Calculations on FeNiB [Amm2] (+0.5% uniaxial strain along [001]) with PBE yield an electronic density of states near the Fermi level (within about 0.4 eV) of 0.819 states/eV per atom, a spin polarization ratio near the Fermi energy of -31.24 %, a largest atomic spin magnetic moment of 1.900 Bohr magnetons, an E_strained − E_unstrained of 0.242 meV per atom and a uniaxial tensile stress (negative in compression) of 1.559 GPa. With PBEsol, we obtain for VSi5C6 [#115] (+2.25% uniaxial strain along [001], other dimensions held) an electronic density of states near the Fermi level (within about 0.4 eV) of 0.218 states/eV per atom and a uniaxial tensile stress (negative in compression) of 7.913 GPa.